Computed values

We ran r2SCAN-D4//ωB97X-D3(BJ) on the abstraction reaction TiCl3 + H → TiCl2 + HCl in the gas phase (remark: the same calculation in ωB97M-V missed its lab check on transition metals' reaction enthalpies) and found that its ΔH of reaction at 298 K is 27.5 kJ mol⁻¹.

When an O atom (bonded to 3 In and 1 Zn; 2.96 Å from the defect) at an O vacancy holding one H (charge +1; as H on metal; the missing O was bonded to 1 In and 3 Zn; nearest metals Zn at 1.9 Å, Zn at 2.3 Å, In at 2.6 Å, Zn at 2.9 Å and Ga at 3.2 Å) in InGaZnO4 quenched into the amorphous state at 270 K ps⁻¹ is calculated with LAK on r2SCAN geometries (remark: such values missed their lab check; a learned potential made the glass; includes a lasting rearrangement of the glass), the ¹⁷O NMR quadrupolar coupling parameter C_Q is -1.84 MHz.

When a free-standing (101) film of 5 cation layers cut from tetragonal (P42/nmc) ZrO2 (indexed on a 3.6 × 3.6 × 5.2 Å cell, with 4 × (O replaced by 2 F) on each face per 45 Å² cell) is calculated with r2SCAN+rVV10 (remark: not checked against measurements; it may have no barrier to the lower form; only metastable), the bulk-referenced out-of-plane strain between cation planes 1 and 2 (labeled from the surface, two-face average) is 9.4 % and the bulk-referenced out-of-plane strain between cation planes 2 and 3 (labeled from the surface, two-face average) is 1.7 %.

When the reaction PH3(g) → PH2* + H* (dissociative adsorption; PH2 goes to the Si atom and H to the C atom) at two bonded surface atoms (bare Si and bare C) on otherwise H-covered 4H-SiC(11-20) (1.07 nm² cell) is calculated with r2SCAN+rVV10, the Bader partial charge of the reacting carbon atom at the transition state is -2.68 e, the Bader partial charge of the reacting silicon atom at the transition state is 2.79 e, the Bader partial charge of the reacting phosphorus atom at the transition state is 0.85 e and the Bader partial charge of the reacting hydrogen atom at the transition state is 0.06 e.